Calculated properties

HSE06 gives Sb substituting for Mo in MoAl5 in C2/c (1 in 6) (remark: doubtful: it includes the strain energy of another functional's geometry) a substitution energy of 4.79 eV.

LDA gives a cadmium dopant on a scandium site (Cd$_\text{Sc}$) in SrSc$_2$O$_4$ (strontium scandate) in Fd$\bar{3}$m, #227 (1 of 8 replaced) (remark: doubtful: it includes the strain energy of another functional's geometry) a substitution energy of 8.14 eV.

r2SCAN+rVV10 gives a mercury dopant on a gallium site (Hg$_\text{Ga}$) in ordered In$_{0.25}$Ga$_{0.5}$Al$_{0.25}$Sb in P$\bar{4}$2m, #111 (1 of 8 replaced) (remark: doubtful) a substitution energy of 0.89 eV.

r2SCAN+SOC gives a germanium dopant on a silicon site (Ge$_\text{Si}$) in anticotunnite magnesium silicide (1 of 16 replaced) (remark: doubtful: it includes the strain energy of another functional's geometry) a substitution energy of -0.43 eV.

PET-OMat-S (machine-learned potential) gives a lead dopant on a molybdenum site (Pb$_\text{Mo}$) (next to 8 Mo) in ordered W$_{0.375}$Mo$_{0.625}$ in Im$\bar{3}$m, #229 (1 of 20 replaced) a substitution energy of 2.43 eV.

HSE06 gives a sulfur dopant on a bromine site (S$_\text{Br}$) in cesium thallium bromide CsTlBr$_2$ in R$\bar{3}$m, #166 (1 of 14 replaced) (remark: doubtful: it includes the strain energy of another functional's geometry) a substitution energy of 2.99 eV.

r²SCAN gives an indium dopant on a zinc site (In$_\text{Zn}$) in lanthanum zinc nickel germanide LaZnNiGe$_2$ in I$\bar{4}$m2, #119 (1 of 5 replaced) a substitution energy of 0.81 eV.

r²SCAN predicts that a gold dopant on a germanium site (Au$_\text{Ge}$) in tetragonal germanium dioxide (1 of 8 replaced) (remark: doubtful) has a substitution energy of 7.01 eV.

PET-OMat-S (machine-learned potential) predicts that S substituting for P (site 1 of 3) in Y2Co12P7 in P-6 (1 in 14) has a substitution energy of 0.85 eV.

PBEsol gives a phosphorus dopant on an arsenic site (P$_\text{As}$) in MgPd$_7$As$_2$Te$_2$ in I4/mmm, #139 (1 of 4 replaced) a substitution energy of -0.39 eV.

MACE-MPA-0 (machine-learned potential) predicts that a rhenium dopant on a zirconium site (Re$_\text{Zr}$) in t-zirconia (1 of 16 replaced) has a substitution energy of 7.45 eV.

HSE06 gives a bismuth dopant on a tin site (Bi$_\text{Sn}$) in Ca-Pt-Ga-Sn compound Ca$_3$PtGa$_3$Sn$_2$ in P31m, #157 (1 of 6 replaced) a substitution energy of -0.42 eV.